Simulation summary

When the (11-23) surface of LiLa2Mg3 in R-3m, No. 166 is calculated with r2SCAN, the vacuum work function is 3.15 eV. When the (111) surface of fluorite-type PtSn2 in Fm-3m, No. 225 is calculated with r2SCAN, the vacuum work function is 4.27 eV. When Al2SiTe in I-42d, No. 122 is calculated with HSE06+D3, of the electrons alone, at long wavelengths, the double refraction is 0.021 and the index of refraction is 3.062. We ran an optimally tuned hybrid (PBE-based) on PtGeIrAsS2 in Pc, No. 7 and found that its tuned fraction of short-range exact exchange is 17.4 % and its quadratic spread of the Wannier function used to tune the functional is 4.57 Å².